Computed values

Formula & Space group & System & Theory & Remark & Result \\
\hline
a-SiO₂ with a surface OH coverage of 4.1 per nm² & - & tetrakis(dimethylamido)hafnium adsorbed on a full inhibitor layer of HCOOH (bound by HCOOH + OH* → CHO2* + H2O; 4.1 per nm²), surface cell area 1.45 nm² & transition-state theory on r2SCAN+rVV10 & not checked against measurements; one patch of a glass that a learned potential made; the slab has a lower form; with estimated vibrations & log10(k_des/s⁻¹) for molecular desorption at 150 °C 12.7 \\
baddeleyite-type hafnium oxide & - & Be_Hf defect & HSE06 & the host's gap may be too narrow & transition level ε(2+/+) measured from the VBM 1.08 eV; transition level ε(2+/+) measured down from the CBM 4.61 eV \\
amorphous phase of In-Ga-Zn-O with 3:2:1 cation stoichiometry & - & Ga atom (bonded to 4 O at 1.82 to 1.88 Å), undefected host, quenched structure no. 1 & LAK on r2SCAN geometries & such values missed their lab check; a learned potential made the glass & C_Q(⁷¹Ga) -18.9 MHz \\
monoclinic (P21/c) ZrO2 with N on 3.12% of the anion sites and compensating vacancies on 1.56% of the O sites & - & clamped to the polar phase's (111) plane at 0% biaxial strain, in its own lowest orientation, Zr32O61N2 cell & r2SCAN+rVV10 & the monoclinic phase is strongly distorted & mean atomic charge of Zr from Bader analysis 2.67 e; mean atomic charge of N from Bader analysis -1.71 e; mean atomic charge of O from Bader analysis -1.35 e \\
CH₂C(CH₂)NH₂(a) → CH₂C(CH₂)NH(a) + H(a) on the Al-terminated (001) face of θ-CuAl₂ & - & - & harmonic transition-state theory on rev-vdW-DF2 & this method missed its lab check on barriers & log10 of the forward rate constant in s⁻¹ at 200 °C 3.8; log10 of the forward rate constant in s⁻¹ at 300 °C 5.3; log10 of the forward rate constant in s⁻¹ at 400 °C 6.3 \\
amorphous Ga2O3 & - & O atom (neighbours Ga at 1.87 Å (which has 4 O), Ga at 1.89 Å (5 O), Ga at 1.89 Å (4 O); 3.48 Å from the defect) at an O vacancy holding two H (charge 0; as two H on metals; the missing O was bonded to 3 Ga; nearest metals Ga at 1.6 Å, Ga at 1.8 Å, Ga at 2.7 Å, Ga at 2.8 Å and Ga at 3.4 Å) & HSE06 ΔSCF on r2SCAN geometries & not checked against measurements; a learned potential made the glass & core-electron binding energy shift ΔCEBE of O 1s from the O mean in the defect-free film 0.97 eV \\
the gas-phase dissociative electron attachment e⁻ + Ir(hfac)(CO) → Ir(CO)⁻ + hfac & - & hfac: hexafluoroacetylacetonato & r2SCAN-D4//ωB97X-D3(BJ) & not checked against measurements & thermochemical reaction threshold ΔE(0 K) 2.62 eV \\
H-passivated Ge(100)-2×1 surface made up of H–Ge–Ge–H dimers & - & band of the symmetric C-H stretch of CH3 bonded to N (6 modes per cell) at the reacting site after the step Ge-H* + Hf(NMe2)4 → Ge-Hf(NMe2)3* + HNMe2, 1.3 nm² surface cell & r2SCAN+rVV10 & not checked against measurements; this method's intensities are noisy on Si and Ge, and weak ones by twofold or more; the product may have lower forms & IR intensity per cell with the field normal to the surface 71 km/mol \\
magnesium oxide & No. 225 & Zn_Mg defect, most stable geometry for each charge state & HSE06 & the supercell may bias an open shell's anisotropy; not checked against measurements & change in charged-state formation energy at E_F = VBM, q = +1, hydrostatic ΔV/V = -1.5% 19 meV; change in charged-state formation energy at E_F = VBM, q = +1, hydrostatic ΔV/V = +1.5% -19 meV; change in defect formation energy at -2% biaxial strain in the (001) plane, most favorable orientation, charge state +1, Fermi level at the VBM 16 meV; change in defect formation energy at +2% biaxial strain in the (001) plane, most favorable orientation, charge state +1, Fermi level at the VBM -39 meV; change in defect formation energy at -1% strain under uniaxial stress along [110] for charge state +1, most favorable orientation, Fermi level at the VBM 25 meV; change in defect formation energy at +1% strain under uniaxial stress along [110] for charge state +1, most favorable orientation, Fermi level at the VBM 28 meV \\
reaction Mo(CH₂CHCH₂)* + O* → Mo(CH₂CHCH)* + OH* on the Mo(110) surface & - & - & RPBE//rev-vdW-DF2 & - & reaction barrier referenced to the separately adsorbed reactants 1.27 eV \\
polar orthorhombic Hf₀.₅Zr₀.₅O₂ (space group 29) with a cation-site Ce fraction of 6.25% & - & polar-phase (111) in-plane lattice, ε_∥ = 0%, this phase in its lowest-energy epitaxial orientation, single quasirandom Hf₁₅Zr₁₅Ce₂O₆₄ supercell & HSE06 on r2SCAN+rVV10 geometries & not checked against measurements & E_HOMO − E_HOMO(polar Pca2_1 film), anion-aligned 0.00 eV; lowest unoccupied level relative to that of the polar Pca21 film, aligned at the anions 0.00 eV \\
gaseous V(NtBu)(OiPr)3 & - & - & PBE0-D3(BJ) & - & dipole moment μ 3.12 D; orbital energy of the HOMO -7.32 eV; theoretical ΔE_HOMO-LUMO 6.42 eV; ZPVE 1108.7 kJ/mol; standard-state entropy at 298 K 684 J/(mol K); harmonic wavenumber of the strongest infrared band 1031 cm-1 \\
amorphous phase of InGaZnO₄ (270 K/ps quench) & - & In atom (with a share of the trapped electrons; neighbours O at 2.09, 2.14, 2.15 and 2.44 Å; nearest metal In at 2.86 Å; 2.17 Å from the defect) at an O vacancy (charge 0; the missing O was bonded to 2 In and 1 Ga; nearest metals In at 1.0 Å, In at 2.2 Å, Ga at 2.9 Å, Ga at 3.4 Å and Zn at 3.7 Å) & HSE06 ΔSCF on r2SCAN geometries & not checked against measurements; a learned potential made the glass; the structure isn't a minimum in HSE06 & core-electron binding energy shift ΔCEBE of In 3d from the In mean in the defect-free film -0.60 eV \\
bare W(110) & - & reaction Ru(tmm)(CO)3 → Ru(tmm)(CO)2* + CO* (Ru(tmm)(CO)3 = tricarbonyl(trimethylenemethane)ruthenium) at a full inhibitor layer of (dimethylamino)trimethylsilane (bound by SiMe3(NMe2) → SiC5H14N* + ½ H2; 2.0 per nm²), 1.48 nm² cell & optB88-vdW//r2SCAN+rVV10 & not checked against measurements; the inhibitors move aside, over an unknown barrier; the top may be a constrained point on the way into the layer & apparent barrier (transition state vs. separated reactants) 1.20 eV; ΔE‡ shift of the TS level by the inhibitor (inhibited − uninhibited, best site on each) 5.75 eV \\
bare Cu(111) & - & trimethylaluminium adsorbed, 0.88 nm² cell, gas at 10 Pa & transition-state theory on optB88-vdW//r2SCAN+rVV10 & not checked against measurements & common logarithm of the fraction of sites occupied by the intact molecule at equilibrium at 250 °C, disregarding reactions -6.0 \\
a-InGaO (In:Ga = 1:1) & - & O atom (neighbours Ga at 1.81 Å (which has 4 O), Ga at 1.89 Å (5 O), In at 2.16 Å (6 O)), quenched structure 3, no defects, broadening of 1 eV, energy axis shifted so the ZnO peak matches experiment & r2SCAN with half a core hole & not checked against measurements; a learned potential made the glass & O K-edge absorption cross section at the 1st of 2 peaks 1.24 Mb; peak absorption cross section at the oxygen K edge (2nd peak out of 2) 1.08 Mb \\